Calculated properties

a-InGaZnO4 (cooling rate 3 K/ps), Zn atom (bonded to 4 O; 3.79 Å from the defect) at an O vacancy holding one H (charge -1; as H on metal; the missing O was bonded to 1 In, 1 Ga and 2 Zn; nearest metals Ga at 1.7 Å, Zn at 1.9 Å, In at 2.4 Å, Zn at 2.5 Å and Ga at 3.5 Å)
functional: HSE06 on r²SCAN geometries
remark: such values missed their lab check; a learned potential made the glass; it may ionize in a larger cell; metals trap two of the electrons, and in HSE06 such forms are almost never as stable as charge +1; the sign means little, as η is near 1
electric quadrupole interaction constant C_Q(⁶⁷Zn): -30.8 MHz